Calculated properties

Crystal, Case, Method, Zero-point energy [eV]
gaseous SF2Br, name: bromodifluorosulfur, ωB97X-D3(BJ), 0.152